Simulation summary

Within LC-ωPBE-D3(BJ)/SMD//B3LYP-D4, H3PO4 attack on a Ga(OH)2(H2O)-PH2 cluster representing GaP with Ga–P bond rupture in aqueous medium (4 added explicit waters, c(etchant) = 1 mol/L, via initial addition of the new group to the metal) (remark: this method missed its lab check; includes the metal's uptake of water; the metal may hold too few waters) is found to have a Gibbs free energy of the reactant complex relative to the separated reactants at 25 °C of -23.2 kJ mol⁻¹, a Gibbs free energy change at 25 °C from the separated reactants to transition state 1 (Ga-O bond-forming step) of 1.1 kJ mol⁻¹, a Gibbs energy change at 25 °C from the separated reactants to the first intermediate (bond uncleaved, metal bearing a new group other than water) of -37.5 kJ mol⁻¹, a relative Gibbs energy of TS2 (hydrogen transfer, 25 °C, separated reactants as zero) of 18.2 kJ mol⁻¹, a free energy of intermediate 2, with the bond unbroken and a new non-aqua ligand on the metal centre, relative to the isolated reactants at 25 °C of -15.8 kJ mol⁻¹ and a free energy of the product complex with respect to the isolated reactants at 25 °C of -38.0 kJ mol⁻¹.

the aqueous cleavage of the Si-C bond of Si(OH)3-CF3 (a cluster model of a low-k film, as made or after a plasma) by HF (3 further explicit waters, etchant at 1 mol/L, associative path) was studied in ωB97M-V/C-PCM//B3LYP-D4 (remark: this method missed its lab check), where its Gibbs free energy of the reactant complex relative to the separated reactants at 25 °C equals 19.3 kJ mol⁻¹, its first transition-state Gibbs energy referenced to infinitely separated reactants (silicon–fluorine bond formation and 2 hydrogen transfers, 25 °C) equals 37.3 kJ mol⁻¹, its Gibbs free energy of the intermediate (adduct) relative to the separated reactants at 25 °C equals 10.3 kJ mol⁻¹, its ΔG(TS2) vs. separated reactants (Si–C scission, 3 H transfers, 25 °C) equals 85.9 kJ mol⁻¹ and its free energy of the product complex with respect to the isolated reactants at 25 °C equals -116.8 kJ mol⁻¹.

Within r2SCAN-D4/SMD//B3LYP-D4, the aqueous cleavage of the Si-O bond of Si(CH3)2-O in the ring Si(CH3)2O(SiH2O)3 (a cluster model of a low-k organosilicate) by HF2⁻ (plus 3 explicit H2O, etchant conc. 1 M, proceeding associatively) (remark: this method missed its lab check) is found to have a Gibbs free energy of the reactant complex relative to the separated reactants at 25 °C of 29.3 kJ mol⁻¹, a Gibbs free energy change at 25 °C from the separated reactants to transition state 1 (Si-F bond-forming step) of 68.4 kJ mol⁻¹, a Gibbs free energy of the intermediate (adduct) relative to the separated reactants at 25 °C of 65.5 kJ mol⁻¹ and a free energy of the product complex with respect to the isolated reactants at 25 °C of 20.9 kJ mol⁻¹.

the aqueous cleavage of the Si-O bond of Si(OH)3-OAl(OH)2(H2O) (a cluster model of a silicate of Al) by HF2⁻ (3 further explicit waters, etchant at 1 mol/L, associative path) was studied in LC-ωPBE-D3(BJ)/SMD//B3LYP-D4 (remark: this method missed its lab check; includes the metal's uptake of water; the metal may hold too few waters; forms with a further bridge, which can be much lower, were left out), where its Gibbs free energy of the reactant complex relative to the separated reactants at 25 °C equals -22.3 kJ mol⁻¹, its Gibbs free energy change at 25 °C from the separated reactants to transition state 1 (Si-F bond-forming step) equals 26.0 kJ mol⁻¹ and its ΔG of the first intermediate (adduct) vs. separated reactants at 25 °C equals 24.1 kJ mol⁻¹.

the wet-etch step in which aqueous OH⁻ breaks the Sc-N bond of the ScN cluster model ScCl2(H2O)-NHSc(OH)2(H2O) (with 3 extra water molecules treated explicitly, 1 mol L⁻¹ etchant, via hydrolysis) was studied in PBE0-D3(BJ)/SMD//B3LYP-D4 (remark: this method missed its lab check; includes the metal's uptake of water; the metal may hold too few waters; forms with a further bridge, which can be much lower, were left out), where its Gibbs free energy of the reactant complex relative to the separated reactants at 25 °C equals -105.5 kJ mol⁻¹, its ΔGTS (relative to separated reactants, Sc-N breaking, H transfer, T = 25 °C) equals -49.7 kJ mol⁻¹ and its free energy of the product complex with respect to the isolated reactants at 25 °C equals -158.6 kJ mol⁻¹.

Within LC-ωPBE-D3(BJ)/SMD//B3LYP-D4, the H2O2-induced oxidation in water of the In–P linkage in an In(OH)2(H2O)–PH2 cluster representing InP (stepwise oxidative pathway, 1 M etchant, 6 added explicit waters) (remark: this method missed its lab check; includes the metal's uptake of water; the metal may hold too few waters) is found to have a Gibbs free energy of the reactant complex relative to the separated reactants at 25 °C of -21.0 kJ mol⁻¹, a first transition-state Gibbs energy referenced to infinitely separated reactants (indium–oxygen bond formation and 2 hydrogen transfers, 25 °C) of 13.2 kJ mol⁻¹, a Gibbs free energy of the intermediate (bond intact, new non-water ligand on the metal) relative to the separated reactants at 25 °C of -6.8 kJ mol⁻¹, a relative Gibbs energy of TS2 at 25 °C (forming P–O, breaking In–P and O–O, separated reactants = 0) of 128.2 kJ mol⁻¹ and a free energy of the product complex with respect to the isolated reactants at 25 °C of -340.6 kJ mol⁻¹.

Within PBE0-D3(BJ)/SMD//B3LYP-D4, the Si(CH3)2-O Si-O bond of the ring Si(CH3)2O(SiH2O)2 (a low-k organosilicate cluster model) cleaved by H3PO4 in water (1 M etchant, +3 explicit H2O, direct reaction, no adduct formed) (remark: this method missed its lab check) is found to have a Gibbs free energy of the reactant complex relative to the separated reactants at 25 °C of 27.2 kJ mol⁻¹, a ΔGTS vs. isolated reactants (Si–O formation + Si–O scission + 3 H transfers, T = 25 °C) of 98.2 kJ mol⁻¹ and a free energy of the product complex with respect to the isolated reactants at 25 °C of -0.3 kJ mol⁻¹.

Within ωB97M-V/SMD//B3LYP-D4, the HF-assisted hydrolysis of the Si–Si bond in the silicon cluster model Si(SiH3)(OH)2-SiH3 in aqueous solution (1 M etchant, +3 explicit H2O, direct reaction, no adduct formed) (remark: this method missed its lab check) is found to have a Gibbs free energy of the reactant complex relative to the separated reactants at 25 °C of 19.6 kJ mol⁻¹.